Simulation summary

When ZnPt2In (Pmm2) is calculated with hybrid DFT (HSE06), the lowest optical phonon at the zone centre (negative if imaginary) is 42.67 cm⁻¹.

When La2Rh4CoNiB2 (I4/mmm) is calculated with DFT (PBEsol), the lowest optical phonon at the zone centre (negative if imaginary) is 63.29 cm⁻¹.

We ran DFT (PBEsol) on NaDyS2 (R-3m) (biaxial ε∥ = -2%, (11-20) plane) and found that its lowest optical phonon at the zone centre (negative if imaginary) is 127.6 cm⁻¹.

When Ba2CdCaSe4 (P2/m) is calculated with SevenNet-l3i5 (machine-learned potential), the lowest optical phonon at the zone centre (negative if imaginary) is 33.09 cm⁻¹.